Computed values

1. α-quartz silica, complex formed by F at an interstitial site and S at the O position (F_{i}–S_{O}), lowest-energy configuration for each charge state: DD-r2SCAN (remark: not checked against measurements) relaxation volume for q = +1, EF at the VBM 24.7 Å³, relaxation volume ΔV_rel of the +1 charge state, Fermi energy at the conduction band edge 45.4 Å³, linear strain dependence of the formation energy under in-plane biaxial tension on (001), defect charge +1, Fermi level pinned at the valence band edge -93 meV/%, dE_f/dε for uniaxial stress ∥ [100] (ε > 0 in tension, q = +1, EF = E_VBM, min. over orientations) -52 meV/%, maximum strain derivative of the defect formation energy over orientations, uniaxial tension along [100], charge state +1, Fermi level at the VBM -18 meV/%
2. Cr at the Σ11 symmetric tilt grain boundary of bcc Mo with boundary plane (113) and tilt axis [1-10], 1 solute atom per 0.99 nm²: r2SCAN (remark: only its sign was checked against measurements) Rice-Wang change in cleavage work per impurity atom (negative when embrittling), impurity left in place on cleavage 0.11 eV, ΔW_sep (solute at its as-cleaved surface site) 0.02 J/m2
3. the aqueous cleavage of the Si-Si bond of Si(OH)3-SiH2SiH3 (a cluster model of silicon) by F⁻, 3 further explicit waters, etchant at 1 mol/L, associative path: ωB97M-V/C-PCM//B3LYP-D4 (remark: this method missed its lab check) Gibbs free energy of activation ΔG‡ at 25 °C for the greatest climb from the reactants or any previously reached minimum 37.5 kJ mol⁻¹, log10 of the Eyring rate constant per bond (s⁻¹) at 25 °C and 1 M etchant 6.2
4. amorphous In-Ga-Zn oxide (In:Ga:Zn = 1:4:1), metal atom (of those within 4 Å) whose 1s level changes most at interstitial H (charge +1): LAK on r2SCAN geometries (remark: such values missed their lab check; a learned potential made the glass; some sites include a lasting rearrangement of the glass) highest gallium-71 quadrupolar coupling magnitude C_Q across 24 sites where the atom is gallium 38.5 MHz, 1σ dispersion of the absolute quadrupole coupling constant C_Q of gallium-71 over 24 sites occupied by gallium 6.1 MHz, mean absolute value of the quadrupole coupling C_Q of ⁷¹Ga at the 15 sites bonded to 4 O atoms 18.8 MHz, mean absolute value of the quadrupole coupling C_Q of ⁷¹Ga at the 9 sites bonded to 5 O atoms 20.4 MHz
5. gaseous Co(NO), name: nitrosylcobalt: G0W0@ωB97X-D3(BJ)//ωB97X-D3(BJ) (remark: not checked against measurements; a ground state's spin is unsure; spin-contaminated; lacks the spin-orbit correction) ionization energy of occupied level 1, counted from the highest, degenerate levels grouped 7.4 eV, ionization energy of occupied level 2, counted from the highest, degenerate levels grouped 8.4 eV, ionization energy of occupied level 3, counted from the highest, degenerate levels grouped 8.5 eV, ionization energy of occupied level 4, counted from the highest, degenerate levels grouped 9.2 eV, ionization energy of occupied level 5, counted from the highest, degenerate levels grouped 9.3 eV, ionization energy of occupied level 6, counted from the highest, degenerate levels grouped 9.9 eV
6. bare TiN(100), W atom (in F5W; bonded to 5 F, and to N of the surface) of the adsorbed product of the step WF6 → WF5* + F*, coverage 0.86 per nm²: RPBE ΔSCF on r2SCAN+rVV10 geometries (remark: its lab check passed, but had no case like this; the program warned about the relaxation's electronic state; its calibration, in a metal, may not carry over; the product may have lower forms; about the mean of a spin-split line; less sure for a transition metal in a compound) W 4f7/2 BE (vs. EF, one-point calibration to experiment) 32.87 eV
7. Ni(tmeda)Cl2 + Cl → Ni(CH3N(CH2)CH2CH2N(CH3)CH3)Cl2 + HCl in the gas phase, tmeda: tetramethylethylenediamine: PW6B95-D3(BJ)//ωB97X-D3(BJ) (remark: the same calculation in ωB97M-V missed its lab check on activation energies; spin-contaminated; part of the path wasn't followed, so the barrier may be higher; a lower saddle may exist) Δ‡H at 298 K (doublet PES, referenced to separated reactants) 41.8 kJ mol⁻¹
8. Ni at the coincidence boundary between Rh (111) and hexagonal wurtzite AlN (000-1) terminated by N, areal solute density 1/0.75 nm⁻², commensurate 4:3 surface cells, θ = 30°, ε(AlN) = -0.1%, -0.1%: PBEsol (remark: the same calculation in r2SCAN missed its lab check; an idealized interface, with no sites tried inside the AlN; includes a transfer of charge that parted faces wouldn't have) Rice-Wang strengthening energy per solute atom (positive = strengthening, negative = embrittling), solute remaining on the AlN surface -0.69 eV
9. gaseous SiCl2Br, name: bromodichlorosilyl radical: binary-encounter-Bethe (BEB) theory on G0W0 levels//ωB97X-D3(BJ) (remark: not checked against measurements) 70 eV total electron ionisation (EI) cross-section 13.9 Å², 100 eV total electron ionisation (EI) cross-section 13.1 Å², 200 eV total electron ionisation (EI) cross-section 9.84 Å², 500 eV total electron ionisation (EI) cross-section 5.53 Å², 1000 eV total electron ionisation (EI) cross-section 3.29 Å²
10. interstitial H in amorphous In-Nb oxide (In:Nb = 5:1), mean over 3 sites with 1 In + 1 Nb around the hydroxyl's O: HSE06 (remark: a learned potential made the glass; not checked against measurements) lowest single-step proton hopping barrier between O atoms, charge state +1 0.82 eV
11. amorphous In-Ga-Zn oxide (In:Ga:Zn = 5:1:6), Zn atom (bonded to 4 O; 3.28 Å from the defect) at an O vacancy holding one H (charge -1; as H on metal; the missing O was bonded to 4 Zn; nearest metals Zn at 1.8 Å, Zn at 1.9 Å, Zn at 2.1 Å, Zn at 2.1 Å and Ga at 3.5 Å): r2SCAN (remark: not checked against measurements; a learned potential made the glass; it may ionize in a larger cell; metals trap two of the electrons, and in HSE06 such forms are almost never as stable as charge +1; without the cell's charged background, about 0.2 eV higher per unit of positive charge; with the core hole its sign may differ) initial-state Zn 1s core-level binding energy shift relative to the Zn average in the defect-free film -0.04 eV, defect-induced initial-state shift in the Zn 1s binding energy of the same atom -0.23 eV
12. beta-gallium oxide in No. 12, complex formed by Ge at the Ga position and Al at the Ga position (Ge_{Ga}–Al_{Ga}), Ga site (6 × O, 1.94–2.07 Å) + Ga site (4 × O, 1.84–1.87 Å), q = +1: r2SCAN Bader effective charge of an individual O atom at a distance of 3.0 Å from the defect center -1.29 e, Bader effective charge of an individual O atom at a distance of 3.1 Å from the defect center -1.30 e, Bader effective charge of an individual O atom at a distance of 3.6 Å from the defect center -1.39 e, Bader effective charge of an individual Ga atom at a distance of 4.0 Å from the defect center 2.00 e, Bader effective charge of an individual Ga atom at a distance of 4.1 Å from the defect center 1.91 e, Bader effective charge of an individual Ga atom at a distance of 4.3 Å from the defect center 2.00 e
13. ring fragment cyclo[CH(SiI3)CHCHCHCH] on Si-terminated ZrSi2(021), axes c < a < b: optB88-vdW//rev-vdW-DF2 (remark: the same calculation in rev-vdW-DF2 missed its lab check on binding energies) ΔG_ads (harmonic approximation, 200 °C, 10 Pa) -0.19 eV, ΔG_ads (harmonic approximation, 300 °C, 10 Pa) 0.14 eV, ΔG_ads (harmonic approximation, 400 °C, 10 Pa) 0.46 eV
14. the reaction Hf(N(CH3)2)(NH3)(Cp)* → Hf(NH3)(Cp)* + N(CH3)2* on Hf/N-terminated HfN(100): optB88-vdW//rev-vdW-DF2 (remark: this method puts whole depositions too far uphill) reaction energy for separately adsorbed reactants and products 0.48 eV
15. alpha-alumina in No. 167, complex formed by Zn at the Al position and Ca at the Al position (Zn_{Al}–Ca_{Al}), charge -1, spin 1/2, about C1 symmetry, nucleus: Al with 6 O at 1.85 to 1.98 Å, 1.85 Å from the atom with the most spin: r2SCAN on HSE06 geometries (remark: the isotropic part lacks core polarization) ²⁷Al Fermi contact coupling A_iso -13.8 MHz, ²⁷Al anisotropic hyperfine constant b (A∥ = a + 2b) 0.68 MHz
16. amorphous oxide of Ga and Zn in the atomic ratio 1:5, O atom (bonded to 4 Zn; to 5 Zn without the defect; 3.02 Å from the defect) at interstitial H (charge -1; as a hydroxyl; nearest metals Zn at 2.3 Å, Zn at 2.3 Å, Zn at 2.4 Å, Zn at 2.6 Å and Zn at 2.9 Å): r2SCAN (remark: such values missed their lab check; a learned potential made the glass; it may ionize in a larger cell; metals trap two of the electrons, and in HSE06 such forms are almost never as stable as charge +1; includes a lasting rearrangement of the glass) ¹⁷O NMR quadrupolar coupling parameter C_Q 1.58 MHz, electric field gradient asymmetry parameter 0.27
17. amorphous phase of La2Si2O7, one H2 molecule, at one cell's bottleneck, in a ring of 3 La, 2 Si and 5 O atoms, centred 1.97 Å from the nearest atom of the undisturbed glass, closest contact H to O 1.99 Å: transition-state theory on r2SCAN+rVV10 (remark: not checked against measurements; a learned potential made the glass; bonds of the glass change; the barrier is only a lower bound for its path; a lower path may be missing; uncertain by an order of magnitude or more; a real film may be far more permeable) log₁₀[P/(mol m⁻¹ s⁻¹ Pa⁻¹)] (that cell, dilute gas, 25 °C) -29.2, log₁₀[P/(mol m⁻¹ s⁻¹ Pa⁻¹)] (that cell, dilute gas, 200 °C) -23.4, log₁₀[P/(mol m⁻¹ s⁻¹ Pa⁻¹)] (that cell, dilute gas, 400 °C) -20.4, log₁₀[P/(mol m⁻¹ s⁻¹ Pa⁻¹)] (that cell, dilute gas, 900 °C) -17.3
18. Si3H8(ads) → SiH3SiH2(ads) + SiH3(ads) on the Si-terminated (10-12) surface of TaSi2 at a N(CH3)2 precoverage of 3.9 nm⁻², slab area 1.53 × 10⁻¹⁴ cm² per cell: rev-vdW-DF2 (remark: this method missed its lab check on clean surfaces' barriers; the surface itself rearranges; the layer rearranges into a higher form than its reference, and a lower one may exist; only an estimate, as no saddle converged) transition-state energy referenced to the vapour-phase reactant 0.63 eV
19. AlN(10-10), with one NH2 on each top Al and one H on each top N, reaction N-AlCl2* + NH2 → N-AlCl(NH2)* + Cl (ligand's substitution by a radical; following N-H* + AlCl3 → N-AlCl2* + HCl; the grafted Al is bonded to one N and two NH2 of the surface), 0.93 nm² cell: r2SCAN+rVV10 (remark: charges from the smooth valence density) atoms-in-molecules (Bader) charge on the reacting aluminum in the activated complex 2.44 e, atoms-in-molecules (Bader) charge on the reacting chlorine in the activated complex -0.73 e, atoms-in-molecules (Bader) charge on the reacting nitrogen in the activated complex -0.91 e
20. zinc-blende gallium phosphide, Mn at the Ga position (Mn_{Ga}), total spin moment of 4 μB in the 0 charge state and 5 μB in the -1 charge state: DD-r2SCAN configuration coordinate displacement ΔQ for the 0/-1 transition 1.24 amu^½ Å, maximum displacement of any atom between the q = 0 and q = -1 geometries 0.05 Å
21. the reaction SiH2Cl2* → SiH2Cl* + Cl* on Ru/Si-terminated CsCl-type RuSi(110) precovered with 12.3 O per nm², 0.97 nm² cell: RPBE//rev-vdW-DF2 (remark: the layer has a lower arrangement that the search missed; the surface itself rearranges; the layer rearranges into a higher form than its reference, and a lower one may exist; the search may have missed a lower arrangement of the layer; may include a further rebuilding of the surface; only an estimate, as no saddle converged; it binds differently on the clean surface) transition-state energy relative to that on the clean surface, both referenced to the gas phase 2.79 eV
22. bilayer of GaSe-type GaInS2 (S-In-Ga-S from the bottom) on GaSe in AbbA BaaB stacking, stacking notation starts at the bottom, capitals mark anions, common in-plane lattice imposed on the layers: rev-vdW-DF2 (remark: not checked against measurements) electrostatic potential of the top vacuum region relative to the bottom one 224.9 mV, interlayer shear mode of rigid layers 13.3 cm-1, rigid-layer LBM frequency 27.2 cm-1
23. the transition state of the gas-phase ligand exchange MoO2Cl2 + Ga(CH3)3 → MoO2(CH3)Cl + Ga(CH3)2Cl, singlet path: ωB97X-D3(BJ) r_Ga–Cl (forming bond) 3.88 Å, Mayer bond order (MBO) of the Ga–Cl bond being formed 0.00
24. TaN/o-HfO2/TaN stack in short circuit ((001)-oriented Pca2_1 film, Ta-terminated (111) electrodes), 8-cation-layer film, NaCl-type TaN coherently strained to it, single domain, atomically abrupt interfaces, cubic fluorite as the polarization reference: r2SCAN+rVV10 (remark: this method missed its lab check; an electrode reconstructed; includes any change in the interface's bonding) switching-induced shift of the electron injection barrier (P away from minus toward the electrode) -0.85 eV, effective screening length of the electrodes -0.060 Å
25. Zr-doped InP (F-43m, 6.1×10²⁰ cm⁻³, 3.12% of In sites substituted), neutral dopant array, unrelaxed cell (undoped r2SCAN+rVV10 lattice), site symmetry -42m, SOC off: TASK on r2SCAN geometries (remark: not checked against measurements; another form is close in energy, and other methods may prefer it) average energy of the spin-minority Zr d-derived level within the conduction band, referenced to the valence-band maximum 2.64 eV, minimum energy of the minority-spin Zr d band within the conduction band, measured from the valence-band edge 2.38 eV, top of the minority-spin-channel Zr d band inside the conduction band, referenced to the VBM 3.22 eV, occupation of the minority-spin Zr d state in the CB 0.0 %, Zr weight of the minority-spin Zr d level in the CB 45 %
26. amorphous In-Ga-Zn oxide (In:Ga:Zn = 3:2:1), O atom (bonded to 3 In and 1 Zn; 3.35 Å from the defect) at an O vacancy (charge 0; the missing O was bonded to 1 In, 1 Ga and 2 Zn; nearest metals Ga at 1.7 Å, Zn at 2.0 Å, In at 2.4 Å, Zn at 2.5 Å and Ga at 3.2 Å): HSE06 on r2SCAN geometries (remark: such values missed their lab check; a learned potential made the glass) ¹⁷O NMR quadrupolar coupling parameter C_Q -2.51 MHz
27. ligand-exchange pathway from MoHF5 + AlH3 to MoH2F4 + AlH2F in the gas phase: r2SCAN-D4//ωB97X-D3(BJ) (remark: not checked against measurements; a species has a lower, rearranged form) enthalpy of reaction at 298 K -113.4 kJ mol⁻¹
28. amorphous oxide of Ga and Zn in the atomic ratio 2:1, Ga atom (bonded to 5 O; 3.17 Å from the defect) at interstitial H (charge -1; as H on metal; nearest metals Ga at 1.5 Å, Zn at 2.2 Å, Ga at 2.7 Å, Ga at 3.2 Å and Zn at 3.7 Å): r2SCAN (remark: such values missed their lab check; a learned potential made the glass; usually not the lowest form at this charge) ⁷¹Ga QCC (C_Q) -14.5 MHz, electric field gradient asymmetry parameter 0.82
29. amorphous oxide with a metal composition of In:Ga:Zn = 2:3:1, Ga atom (with a share of the trapped electrons; neighbours O at 1.82, 1.87 and 1.99 Å; nearest metal In at 2.71 Å; 1.54 Å from the defect) at an O vacancy (charge 0; the missing O was bonded to 2 In and 1 Ga; nearest metals Ga at 1.5 Å, In at 1.7 Å, In at 2.5 Å, Ga at 2.8 Å and Zn at 3.1 Å): r2SCAN ΔSCF (remark: not checked against measurements; a learned potential made the glass) Ga 2p chemical shift in binding energy, referenced to the average of all Ga sites in the defect-free film -0.15 eV
30. beta-Si3N4 in P63/m, vacancy of N next to interstitial H, on the N site with 3 Si neighbours at a mean 1.74 Å, net spin 1 μB at charge -1 and 0 μB at charge -2, in a metastable form at charge -2: HSE06 (remark: one charge is never the lowest (negative U); such energies were too low in their lab check) classical (Franck-Condon) emission energy for radiative electron capture at charge -1 0.70 eV, vertical absorption energy for exciting an electron from the defect at charge -2 to the conduction band 2.86 eV, vertical emission energy for radiative hole capture at charge state -2 2.91 eV, vertical photoionization energy for hole emission from charge state -1 5.06 eV
31. zircon-type hafnium silicate, Bi at the Hf position (Bi_{Hf}), charge 0, spin 1/2, about D2d symmetry, nucleus: O with 1 Si at 1.62 Å and 2 Hf at 2.09 to 2.29 Å, 4.57 Å from the atom with the most spin, mean of 4 alike: PBEsol on HSE06 geometries (remark: the sign means little, as η is near 1) ¹⁷O quadrupole coupling constant -2.55 MHz
32. TiBr4* dissociation into TiBr3* and Br* on Al-terminated Al3Ti(110) with 17.1 preadsorbed H atoms per nm², slab area 1.4 × 10⁻¹⁴ cm² per cell: harmonic transition-state theory on RPBE//rev-vdW-DF2 (remark: the layer rearranges into a higher form than its reference, and a lower one may exist; the search may have missed a lower arrangement of the layer; any barrier to entering the layer is left out; may be too fast, as any rise to the separated fragments isn't counted) base-10 logarithm of the reaction probability per incident gas molecule at 300 °C, if not blocked by the layer -9.0